Computed values

Crystal & Symmetry & Case & Functional & Remark & Result \\
\hline
Cd5STe4 & Cm, #8 & point defect Se_Te (site 2 of 4), 1 out of 12 & DFT-r2SCAN & - & ΔE_sub -0.38 eV \\
Ge3S2Se3Sn2 (0 1 0) & Cm, #8 & 4.0 Å thick film & DFT-HSE06 & - & theoretical E_g^dir 1.724 eV \\
NiAs-type PtSn & P63/mmc & In substituting for Sn, 1 in 16 & SCAN+rVV10 & - & density of states within about 0.4 eV of the Fermi energy 0.356 states/eV per atom \\
FeN2Sr & - & (110) surface slab, thickness ≈ 9 Å, indices referred to the ordered cell & DFT-PBEsol & - & WF 2.12 eV \\
Cd4ZnS5 & R3m & - & PET-OMat-S+D3(BJ) (machine-learned potential) & - & isotropic shear modulus μ (Hill approximation) 17.97 GPa; aggregate Young's modulus Y (VRH) 49.08 GPa; single-crystal elastic constant C11 88.21 GPa; single-crystal elastic constant C12 46.49 GPa; single-crystal elastic constant C13 44.11 GPa; single-crystal elastic constant C33 102.3 GPa \\
Ag2Pt3 & P1, #1 & point defect Pb_Ag (site 3 of 4), 1 out of 12 & MS-B86bl & - & density of states within about 0.4 eV of the Fermi energy 0.776 states/eV per atom \\
BiCu2K4Sb & Amm2, #38 & point defect Zn_Cu, 1 out of 8 & DFT-PBEsol & doubtful & ΔE_sub 0.13 eV \\
C5Hf4Zr & I4/mmm, #139 & neutral point defect H_i, cell size N_atoms = 50 & DFT-PBEsol & - & density of states within about 0.4 eV of the Fermi energy 0.139 states/eV per atom \\
Cd3Hg2S4Se & I-4m2 & (100) surface, 8.3 Å film & DFT-PBEsol & - & conduction band minimum below the vacuum level 4.62 eV \\
CsO & Cmce & P substituting for O, 1 in 16 & DFT-PBEsol & - & total magnetic moment per cell 1 μB; highest spin magnetic moment among all atomic sites 0.155 μB \\
Hg3SeTe4Zn2 & C2, #5 & - & TPSS & doubtful: it includes the strain energy of another functional's geometry & ΔH_f -0.25 eV atom⁻¹ \\
HfO8Ti2V & Immm, #71 & - & DFT-HSE06 & - & highest spin magnetic moment among all atomic sites 0.846 μB \\
AsAu3Ba6Sb2 & Immm, #71 & - & DFT-HSE06 & - & ρ_calc 7.021 g/cm3; average distance from each atom to its closest neighbor 3.490 Å; unit-cell parameter a 5.778 Å; cell parameter along the b axis 8.186 Å; unit-cell parameter c 17.33 Å; mean separation ⟨d⟩ between antimony and its 8 closest neighbors 3.578 Å \\
InPtRhSc (1 0 0) & I-4m2, #119 & 10.7 Å thick film & HSE12s & - & theoretical electronic band gap 0.00 eV \\
Hf5N6Ti & P-6m2, #187 & neutral point defect Vac_Ti, relative to the pure elements, supercell of 48 atoms & mBEEF & doubtful: it includes the strain energy of another functional's geometry & formation energy E_f 3.74 eV \\
Al2MnO8W & Cmmm, #65 & - & TASK & - & highest spin magnetic moment among all atomic sites 3.046 μB \\